First-principles data

Calculations on substitutional P on the O site (P_{O}) in monoclinic hafnium dioxide (#14) (charge 0, spin 1/2, on the O site with 3 Hf at a mean 2.08 Å, about C1 symmetry, nucleus: O with 3 Hf at 2.06 to 2.17 Å, 2.59 Å from the atom with the most spin) with r2SCAN on HSE06 geometries (remark: this charge is never the stable one) yield a local spin population from Voronoi analysis of 0.038 electrons.

With DD-PBE0 on HSE06 geometries, we obtain for the complex formed by a missing Si atom and substitutional N on the C site (v_{Si}–N_{C}) in 3C-carborundum (3C polytype, charge 0, spin 3/2, about C3v symmetry, nucleus: Si with 4 C at 1.84 to 1.90 Å, 1.84 Å from the atom with the most spin, mean of 6 alike) (remark: a state with opposed spins is lower; not HSE06's ground state) a local spin population from Voronoi analysis of 0.012 electrons.

Calculations on a substitutional Ir impurity (Ir_{Si}) in diamond cubic elemental silicon (charge 0, spin 1/2, about C3v symmetry, nucleus: Si with 4 Si at 2.35 to 2.36 Å, 7.62 Å from the atom with the most spin, mean of 3 alike) with PBEsol on HSE06 geometries yield a local spin population from Voronoi analysis of 0.009 electrons.

Calculations on substitutional Cu on the Si site (Cu_{Si}) in alpha-quartz silicon(IV) oxide (#154) (charge +1, spin 2, about C2 symmetry, nucleus: Si with 4 O at 1.59 to 1.69 Å, 3.36 Å from the atom with the most spin, mean of 2 alike) with DD-PBE0 on HSE06 geometries (remark: a lower, rearranged state exists) yield a local spin population from Voronoi analysis of -0.007 electrons.

With PBEsol on HSE06 geometries, we obtain for substitutional C on the Si site (C_{Si}) in beta-trisilicon tetranitride (charge +1, spin 1/2, about Cs symmetry, nucleus: Si with 4 N at 1.72 to 1.73 Å, 1.72 Å from the atom with the most spin) a local spin population from Voronoi analysis of 0.012 electrons.